Simulation summary

Formula	Space group	Case	Functional	Remark	Result
amorphous Ga-Zn oxide (Ga:Zn = 5:1)	-	Ga atom (bonded to 4 O; 3.97 Å from the defect) at interstitial H (charge -1; as a hydroxyl; nearest metals Ga at 2.4 Å, Ga at 2.5 Å, Zn at 2.8 Å, Ga at 2.9 Å and Ga at 3.0 Å)	LAK on r2SCAN geometries	such values missed their lab check; a learned potential made the glass; metals trap two of the electrons; includes a lasting rearrangement of the glass; the sign means little, as η is near 1	⁷¹Ga quadrupole coupling C_Q (eQV_zz/h) -8.0 MHz
mono-F-terminated Si(100)-(2×1) (one F bonded to each dimer atom)	-	etch step (*Ge)2SiF2 + F(g) → (*Ge)SiF3 + *Ge• (F• breaking the Si-Ge back bond, from the Si side; once the site has reacted with 1 F2; Ge in place of three of the site's Si neighbours), 1.18 nm² surface cell	r2SCAN+rVV10	this method missed its lab check on barriers; no saddle was found; semilocal DFT tends to lower or remove radicals' barriers; the path was followed in a higher electronic state	energy barrier from the start of the reaction path 0.00 eV
the reaction RhH(CO)4* → Rh(CO)4* + H* on Rh(111) precovered with 6.0 NH per nm²	-	1.01 nm² cell	harmonic transition-state theory on RPBE//rev-vdW-DF2	the layer rearranges into a higher form than its reference, and a lower one may exist; may be too fast, as any rise to the separated fragments isn't counted	log10 of the reactive sticking coefficient at 300 °C, neglecting site blocking by the layer 0.0
O vacancy near the monoclinic-ZrO2(001)/amorphous-SiO2 interface	-	0.8 Å from interface 2 on the m-ZrO2 side, 2-fold Zr-coordinated site	hybrid DFT (HSE06)	one site in one model; shallow levels aren't counted	stable charge q for EF at the VBM of monoclinic ZrO2 2 e; stable q for EF = CBM of monoclinic ZrO2 -1 e
interstitial H in amorphous In-Hf oxide (In:Hf = 5:1)	-	mean over sites	HSE06 + transition-state theory with r2SCAN prefactors	a learned potential made the glass; not checked against measurements	log10 proton hopping rate [s⁻¹], lowest-Ea jump to a neighboring O, charge +1, 100 °C 4.7; log10 proton hopping rate [s⁻¹], lowest-Ea jump to a neighboring O, charge +1, 250 °C 7.0; log10 proton hopping rate [s⁻¹], lowest-Ea jump to a neighboring O, charge +1, 400 °C 8.3
decomposition of SiH4* to SiH3* + H* over silicon-terminated TaSi2(10-12) with preadsorbed tantalum (17.7 atoms/nm²)	-	surface cell area 1.53 nm²	RPBE//rev-vdW-DF2	the layer has a lower arrangement that the search missed; the clean surface's value is doubtful	transition-state energy relative to that on the clean surface, both referenced to the gas phase -2.01 eV
amorphous SiO2 with a surface OH density of 4.1 nm⁻²	-	band of the scissor of CH2 bonded to C and N (mixed with the antisymmetric deformation of CH3 bonded to C; one mode per cell) at the reacting site after the step O-H* + SiMe3(NEt2) → O-SiMe2(NEt2)* + CH4, cell area 1.5 nm²	r2SCAN+rVV10	such values missed their lab check in r2SCAN+rVV10; one small patch, and a learned potential made the glass; the product may have lower forms	band position (harmonic approximation) 1481 cm⁻¹; harmonic freq. (deuterated, H → D) 1070 cm⁻¹
HfO2	Pca21, No. 29	Ti_Hf-Al_Hf complex, charge 0, spin 1/2, about C1 symmetry, nucleus: Al with 6 O at 1.88 to 2.03 Å, part of the defect, 1.88 Å from the atom with the most spin	DD-PBE0 on HSE06 geometries	a lower, rearranged state exists; the electron may be partly the host's own; the isotropic part lacks core polarization	²⁷Al Fermi contact coupling A_iso -30.3 MHz; ²⁷Al anisotropic hyperfine constant b (A∥ = a + 2b) 1.18 MHz
hafnon (HfSiO4)	-	Ni_Si	DD-RSH-CAM	the carriers may be the host's own; a charge may not be stable; this method missed its lab check	most positive stable charge state 2 e
the gas-phase protolysis SiHCl3 + CH3CH2OH → SiCl3OCH2CH3 + H2	-	-	PBE0-D3(BJ)//ωB97X-D3(BJ)	-	enthalpy change from reactants to products at 298 K -99.9 kJ/mol
free-standing (001) slab of antipolar orthorhombic (Pbca) HfO2 with 6 cation layers	-	bare surfaces, (hkl) referred to 10.0 × 5.2 × 5.0 Å, 1 Ti-for-Hf substitution per 52 Å² cell, dopants in the outermost cation layer	r2SCAN on r2SCAN+rVV10 geometries	not checked against measurements	dopant solution energy (rutile TiO2 consumed, monoclinic HfO2 formed) -0.715 eV per Ti; dopant-induced shift in the vacuum-level step ΔE_vac (dopant side minus far side) -0.55 eV
bond-breaking attack by two HF on the Si–O bond of the low-k SiOCH model cluster Si(OSiH3)(CH3)2–OSiH3 in water	-	1 M pre-complexed etchant, +3 explicit H2O, direct reaction, no adduct formed	ωB97M-V/C-PCM//B3LYP-D4	this method missed its lab check; the change with temperature is unreliable	log10 of the pseudo-first-order Eyring rate constant per bond in s⁻¹ at 80 °C and 1 mol/L preassociated etchant -2.0
gaseous Cu(nacnac)(N2)	-	name: (N,N'-dimethyl-2,4-pentanediiminato)(dinitrogen)copper	binary-encounter-Bethe (BEB) theory on Hartree-Fock orbitals with an ωB97M-V threshold	not checked against measurements	total electron ionization cross section at 50 eV 23.6 Å²; total electron ionization cross section at 70 eV 25.8 Å²; total electron ionization cross section at 100 eV 25.9 Å²; total electron ionization cross section at 200 eV 21.8 Å²; total electron ionization cross section at 500 eV 13.6 Å²; total electron ionization cross section at 1000 eV 8.49 Å²
zinc blende BN	-	V_B-Ca_B complex, lowest-energy state along the hop path	hybrid DFT (HSE06)	not checked against measurements	relaxation volume (charge state -4, electron reservoir at the VBM) 20.1 Å^3; charge-state -4 relaxation volume, Fermi level pinned to the conduction band edge 17.9 Å^3
aqueous cleavage of the Si-Si bond of Si(NH2)3-SiH3 (a cluster model of silicon-rich nitride) by F⁻	-	3 extra explicit H2O, [etchant] = 1 M, associative pathway	ωB97M-V/SMD//B3LYP-D4	this method missed its lab check	electronic energy of the post-reaction complex with respect to the separated reactants -138.8 kJ/mol
BBr3* dissociation to BBr2* + Br* at the (110) surface of tungsten	-	-	harmonic transition-state theory on rev-vdW-DF2	this method missed its lab check on barriers; the saddle is mainly another motion than the bond's breaking	log10 of the reverse rate constant in s⁻¹ at 300 °C, per site at unit coverages -15.2